DFT results

reaction Ru(cymene)(chd)* + O* → Ru(cymene)* + cyclo[CH(O)CH2CH2CHCHCH]* on Ru(10-15) precovered with 5.9 O per nm², 1.69 nm² cell, chd: 1,3-cyclohexadiene, cymene: p-cymene by rev-vdW-DF2 (remark: the barrier may be far too high, as the path may not begin at the reactant's lowest pose; the layer rearranges into a higher form than its reference, and a lower one may exist; the search may have missed a lower arrangement of the layer; a lower path, on which other bonds change too, may exist; an earlier saddle may be higher) => Ru-C bond length in the transition state (breaking bond) 2.74 Å, C···O distance in the TS geometry (bond making) 1.99 Å, magnitude of the TS imaginary frequency with the slab atoms held fixed 425 cm-1, Bader charge on the adsorbate in the transition state (net) -0.48 e, change in forward activation energy on including zero-point energy -0.01 eV